Computed values

Rb2LiGaBr6 (Fm-3m) was studied in r2SCAN+rVV10, where its electron DOS mass m_de equals 0.37 m_e, its electron effective density of states (Nc) at 300 K equals 5.6e+18 cm⁻³, its energy distance from the lowest conduction band to the next equals 3.53 eV, its hole mass equals 1.4 m_e, its density of states effective mass of holes equals 5.6 m_e and its N_V (300 K) equals 3.3e+20 cm⁻³.
Within r2SCAN, tetragonal InMg2BaSi (I4mm, No. 107) is found to have an elastic modulus c11 of 80.3 GPa, an elastic modulus c12 of 26.9 GPa, an elastic modulus c13 of 26.3 GPa, an elastic modulus c33 of 79.6 GPa, an elastic modulus c44 of 44.7 GPa and an elastic modulus c66 of 33.9 GPa.
triclinic Mo4Nd2O15 (P-1, No. 2) was studied in r2SCAN, where its elastic modulus c11 equals 77.8 GPa, its elastic modulus c12 equals 29.4 GPa, its elastic modulus c13 equals 42.4 GPa, its elastic modulus c22 equals 111 GPa, its elastic modulus c23 equals 46.0 GPa and its elastic modulus c33 equals 116 GPa.
Within r2SCAN+rVV10, triclinic C8H11NO3S2 (P-1, No. 2) is found to have a carbon 2p occupation number per atom of 2.6, a band center ε_2p − E_VBM of occupied C states of -5.76 eV, a hydrogen 1s occupation number per atom of 0.6, a band center ε_1s − E_VBM of occupied H states of -5.67 eV, an oxygen 2p occupation number per atom of 4.3 and a band center ε_2p − E_VBM of occupied O states of -4.97 eV.